DFT results

Ga3AlAs2Sb2 (space group P3m1), -3% biaxial strain in the (11-20) plane, other dimensions held by optPBE-vdW → lowest optical phonon at the zone centre (negative if imaginary) 29.16 cm⁻¹
MgAuCuGa (space group No. 216) by rVV10+SOC → lowest optical phonon at the zone centre (negative if imaginary) 78.43 cm⁻¹
PbSi5C6 (space group No. 25) by r²SCAN → lowest optical phonon at the zone centre (negative if imaginary) 112.9 cm⁻¹, mean lattice thermal conductivity at 300 K 119.5 W/(m K), mean lattice thermal conductivity at 300 K with a single isotope of each element 128.8 W/(m K)
BaZn2GaSn (space group No. 107) by GGA-PBEsol → lowest optical phonon at the zone centre (negative if imaginary) 36.56 cm⁻¹, resistivity from phonons at 300 K (in the basal plane) 23.39 μΩ cm, resistivity from phonons at 300 K (along c) 27.18 μΩ cm, electron-phonon coupling constant λ 0.483, electrons' mean free path at 300 K 7.879 nm
1T-NbTe2 (space group P-3m1), -0.5% uniaxial strain along [1-100] by rVV10 → lowest optical phonon at the zone centre (negative if imaginary) 103.4 cm⁻¹
B2NP (space group P-4m2), at 8 GPa by optB86b-vdW → lowest optical phonon at the zone centre (negative if imaginary) 408.0 cm⁻¹
V2Fe (space group P-3m1), at 7.5 GPa by MACE-MPA-0 (machine-learned potential) → lowest optical phonon at the zone centre (negative if imaginary) 200.1 cm⁻¹
MgHgPb2As3P (space group No. 1) by r²SCAN → lowest optical phonon at the zone centre (negative if imaginary) 33.78 cm⁻¹